Calculated properties

oxidative addition step Ir(acac)(CO)2 (g) + NH3 (g) → IrH(acac)(NH2)(CO)2 (g), acac: acetylacetonate by PW6B95-D3(BJ)//ωB97X-D3(BJ) (remark: the same calculation in ωB97M-V missed its lab check on transition metals' reaction enthalpies) -> reaction enthalpy at 298 K 69.4 kJ/mol
RuAl(110)/Pca2_1-Hf0.5Zr0.5O2(001)/RuAl(110) heterostructure under short-circuit boundary conditions, 8 cation planes thick, ordered alloy, CsCl-type RuAl strained to fit the film, abrupt single-domain model, polarization counted from cubic fluorite, with 1/2 F added for each outermost cation at its top interface, polarized away from the top interface by r2SCAN+rVV10 (remark: not checked against measurements) -> out-of-plane zero-field polarization of the structure in the film's middle (counted from cubic fluorite) 56.4 μC/cm², electric displacement field in the film's middle 56.9 μC/cm², out-of-plane strain in the film's middle (relative to the bulk at the same in-plane lattice) -0.2 %, mean out-of-plane polar cation-anion offset in the bulk 0.29 Å
N dangling bond (backed by two Si) with added H near the interface of Si3N4 on the polar faces of GaN, 5.3 Å into the amorphous Si3N4 from interface 1, the Ga face, (0001), of GaN against Si3N4 by DFT-HSE06 (remark: one site in one model; a lower structure may be missing; not checked against measurements) -> passivation reaction energy (negative if exothermic) exchanging atoms with H2 molecules (Fermi level at mid-gap of GaN) -1.98 eV
rhombohedral BaTiO3 [R3m], Li-on-Ti substitution (LiTi) by DD-RSH-CAM -> transition level above valence band (+1/0) 1.63 eV, transition level below conduction band (+1/0) 3.56 eV